Simulation summary

Pd2Au3Ag (space group C2/m), +1% biaxial strain in (001), no Poisson relaxation
functional: DFT (PBEsol)
remark: doubtful: two programs disagree under PBEsol
ΔE vs. the undeformed cell: 3.723 meV atom⁻¹

HgZn3S4 (space group P3m1), shear strain of +3.38% between the [1-100] and [11-20] directions
functional: Stillinger-Weber (force field)
ΔE vs. the undeformed cell: 2.070 meV atom⁻¹
stress in shear: 0.904 GPa

Ge3Si5C4 (space group Pm), (100) plane strained biaxially by -1.2%
functional: DFT (PBE)
remark: doubtful
ΔE vs. the undeformed cell: 2.312 meV atom⁻¹

rocksalt CsF, +4.5% biaxial strain in (001), no Poisson relaxation
functional: PET-MAD-S 1.6 (machine-learned potential)
ΔE vs. the undeformed cell: 17.34 meV atom⁻¹
mean in-plane stress σ∥ (positive = tensile): 1.966 GPa

Mg2SnGeO6 (space group R3), shear strain of +1.5% between the [0001] and [11-20] directions
functional: SevenNet-0 (machine-learned potential)
ΔE vs. the undeformed cell: 0.458 meV atom⁻¹
stress in shear: 0.896 GPa

B3Sb2As (space group Imm2), (001) plane strained biaxially by +0.75%
functional: MACE-MPA-0 (machine-learned potential)
ΔE vs. the undeformed cell: 0.885 meV atom⁻¹
mean in-plane stress σ∥ (positive = tensile): 1.114 GPa

W2MoTaN4 (space group P3m1), [1-100] axis strained uniaxially by -2.4%
functional: SevenNet-l3i5 (machine-learned potential)
ΔE vs. the undeformed cell: 5.651 meV atom⁻¹
tension-positive uniaxial stress: -7.257 GPa

CuAu-ordered AlGaAs2, [100] axis strained uniaxially by -1%
functional: GFN1-xTB (tight binding)
ΔE vs. the undeformed cell: 0.576 meV atom⁻¹
tension-positive uniaxial stress: -0.825 GPa

Ge5Si3 (space group Cm), (001) plane strained biaxially by +2%
functional: Tersoff (force field)
ΔE vs. the undeformed cell: 9.139 meV atom⁻¹
mean in-plane stress σ∥ (positive = tensile): 3.299 GPa

FeCo3PtNi3 (space group P4mm), [001] axis strained uniaxially by -1%
functional: PET-OMat-S (machine-learned potential)
ΔE vs. the undeformed cell: 0.482 meV atom⁻¹
tension-positive uniaxial stress: -1.338 GPa

BaAlSiH (space group P3m1), +2% biaxial strain in the (10-10) plane
functional: DFT (PBEsol)
ΔE vs. the undeformed cell: 4.799 meV atom⁻¹
mean in-plane stress σ∥ (positive = tensile): 1.975 GPa

GaAl3N4 (space group P3m1), -1% biaxial strain in the (0001) plane
functional: DFT (PBE)
ΔE vs. the undeformed cell: 3.140 meV atom⁻¹
mean in-plane stress σ∥ (positive = tensile): -4.499 GPa

mixed-valence perovskite CsAuI3, (100) plane strained biaxially by +1.2%
functional: DFT (PBE)
ΔE vs. the undeformed cell: 0.490 meV atom⁻¹
mean in-plane stress σ∥ (positive = tensile): 0.151 GPa

BaSr2Ru3O9 (space group P4/mmm), (100) plane strained biaxially by -0.5%
functional: MACE-MPA-0 (machine-learned potential)
ΔE vs. the undeformed cell: 0.433 meV atom⁻¹
mean in-plane stress σ∥ (positive = tensile): -1.095 GPa

monoclinic NaOH, [100] axis strained uniaxially by -3%
functional: PET-OMat-S (machine-learned potential)
ΔE vs. the undeformed cell: 2.669 meV atom⁻¹
tension-positive uniaxial stress: -2.591 GPa

cubic BaZrO3 (space group Pm-3m), shear strain of +0.75% between the [001] and [110] directions
functional: DFT (PBE)
ΔE vs. the undeformed cell: 0.162 meV atom⁻¹
stress in shear: 0.649 GPa

V2H (space group I41/amd), -2% biaxial strain in the (100) plane
functional: PET-MAD-S 1.6 (machine-learned potential)
ΔE vs. the undeformed cell: 8.410 meV atom⁻¹
mean in-plane stress σ∥ (positive = tensile): -7.228 GPa

TiSiO4 (space group Cmmm), -0.8% biaxial strain in the (001) plane
functional: SevenNet-0 (machine-learned potential)
ΔE vs. the undeformed cell: 1.456 meV atom⁻¹
mean in-plane stress σ∥ (positive = tensile): -3.166 GPa

Ir2Pb2O7 (space group Fd-3m), +2% biaxial strain in the (111) plane
functional: DFT (PBEsol)
ΔE vs. the undeformed cell: 10.04 meV atom⁻¹
mean in-plane stress σ∥ (positive = tensile): 6.728 GPa

LiCuZrS3 (space group Cmcm), (001) plane strained biaxially by +0.75%
functional: DFT (PBE)
ΔE vs. the undeformed cell: 0.573 meV atom⁻¹
mean in-plane stress σ∥ (positive = tensile): 0.804 GPa

B2NP (space group P3m1), (11-20) plane strained biaxially by +2%
functional: DFT (PBE)
ΔE vs. the undeformed cell: 11.61 meV atom⁻¹
mean in-plane stress σ∥ (positive = tensile): 10.17 GPa

RuIrSi4 (space group P4/mmm), +2% biaxial strain in (110), no Poisson relaxation
functional: PET-OMat-S (machine-learned potential)
remark: doubtful: it relaxed to a cell whose proportions differ from the given one's by over 8%
ΔE vs. the undeformed cell: 15.26 meV atom⁻¹
mean in-plane stress σ∥ (positive = tensile): 7.497 GPa

YSc2InN4 (space group P2/m), +2.25% biaxial strain in the (001) plane, other dimensions held
functional: LAK
ΔE vs. the undeformed cell: 17.73 meV atom⁻¹
mean in-plane stress σ∥ (positive = tensile): 9.758 GPa

Cd4Zn4STe7 (space group Cm), +1% biaxial strain in the (100) plane
functional: MACE-MPA-0+D3(BJ) (machine-learned potential)
ΔE vs. the undeformed cell: 1.032 meV atom⁻¹
mean in-plane stress σ∥ (positive = tensile): 0.533 GPa